Simulation summary

Within HISS, Tc on Cd's site in zinc-blende CdTe (space group F-43m) (net spin 4 μB at charge +1 and 5 μB at charge 0) (remark: the spin is unsure; this method missed its lab check) is found to have a trap level Et − Ev (+/0) of 0.04 eV and a trap depth Ec − Et (+/0) of 1.81 eV. Within r2SCAN, interstitial Y in a-Si:H with 10 at.% H (mean of per-cell minimum-energy sites) (remark: not checked against measurements; a learned potential made the glass; charge or spin leaves the guest in some cells) is found to have a trap level Et − Ev (2+/+) of 0.31 eV and a trap level Et − Ev (+/0) of 0.80 eV. Within DD-r2SCAN, Al_Mg–N_O in periclase (magnesium oxide) (minimum-energy configuration at every charge state) (remark: the pair may not be bound; not checked against measurements) is found to have a trap level Et − Ev (2+/+) of 1.53 eV, a pressure dependence of the (+2/+1) level above EV, d(ET − EV)/dP of -22 meV/GPa and a pressure coefficient of EC − ε(+2/+1) of 86 meV/GPa. Sc on Al's site next to interstitial H in wurtzite AlN (space group P63mc) (net spin 0 μB at charge +1 and 1 μB at charge 0, in a metastable form at charge +1) was studied in HSE06 (remark: one charge is never the lowest (negative U)), where its trap level Et − Ev (+/0) equals 3.82 eV and its trap depth Ec − Et (+/0) equals 1.78 eV. Within DD-RSH-CAM, a vanadium substitutional on Y in trigonal yttrium oxyfluoride (remark: less sure for a partly filled d or f shell; the host's gap may be too wide; this method missed its lab check) is found to have a trap level Et − Ev (2+/+) of 2.84 eV, a trap depth Ec − Et (2+/+) of 5.69 eV, a trap level Et − Ev (+/0) of 3.74 eV, a trap depth Ec − Et (+/0) of 4.79 eV, a trap level Et − Ev (0/-) of 5.78 eV and a trap depth Ec − Et (0/-) of 2.74 eV. Within r2SCAN, a Mn substitutional in carbon (C) (space group Fd-3m) (spin magnetic moments of 1 and 0 μB in charge states 0 and -1, respectively) (remark: this method missed its lab check) is found to have a trap level Et − Ev (0/-) of 2.57 eV and a trap depth Ec − Et (0/-) of 1.79 eV. Pt_Si in tetragonal hafnium silicate (space group #141) was studied in DD-RSH-CAM (remark: spin-orbit coupling matters here, and is left out; less sure for a partly filled d or f shell), where its trap level Et − Ev (-/2-) equals 5.15 eV and its trap depth Ec − Et (-/2-) equals 3.75 eV. an adatom of Ni on free-standing monolayer PdS2 (pentagonal) was studied in r2SCAN+rVV10 (remark: such values missed their lab check), where its trap level Et − Ev (0/-) equals 1.35 eV, its trap depth Ec − Et (0/-) equals 0.09 eV and its defect level ε(0/-1) with respect to the vacuum level equals -4.40 eV. Within r2SCAN with HSE06 band edges + a polaron self-interaction correction, Se_N in monoclinic ordered Sc0.125Al0.875N (space group #8) (ordered compound, not a random alloy, Wyckoff site 2a, 4 × Al at d_avg = 1.94 Å) (remark: the host's gap may be too narrow; this method missed its lab check) is found to have a trap level Et − Ev (+/0) of 4.90 eV and a trap depth Ec − Et (+/0) of 0.45 eV. A vanadium substitutional on Zn in zinc-blende ZnTe was studied in HSE06 (remark: spin-orbit coupling matters here, and is left out; less sure for a partly filled d or f shell; a charge may not be stable; this method missed its lab check), where its trap level Et − Ev (0/-) equals 2.22 eV and its trap depth Ec − Et (0/-) equals 0.11 eV. Li_i in orthorhombic ordered Mg0.5Zn0.5O (space group #26) (alloy with ordered site occupancies) was studied in HSE06 + a hydrogenic model with r2SCAN's band mass (remark: a lower state may be missing; the host's gap may be too narrow; this method missed its lab check), where its trap level Et − Ev (+/0) equals 3.78 eV and its trap depth Ec − Et (+/0) equals 0.08 eV. Within r2SCAN+rVV10 + spin-orbit coupling, freestanding 1T-SnSe2 monolayer with one K adatom (remark: a shallow level, mostly set by the cell's size; depends on the cell's size; such values missed their lab check) is found to have a trap level Et − Ev (+/0) of 0.78 eV, a trap depth Ec − Et (+/0) of 0.30 eV and a defect level ε(+1/0) with respect to the vacuum level of -5.52 eV.